PBEsol gives CdGa2O4 (P-42m, tetragonal) a volume of 14.1 Å³/atom.